Simulation summary

## ZrPd4Zn5 (space group P4/mmm)
r2SCAN results
average Bader charge of Zr: 1.05 e
average Bader charge of Pd: -0.51 e
average Bader charge of Zn: 0.20 e

## MnTaV2O8 (space group Cmmm)
r²SCAN+U results
average Bader charge of Mn: 1.88 e
average Bader charge of Ta: 3.07 e
average Bader charge of V: 2.25 e
average Bader charge of O: -1.18 e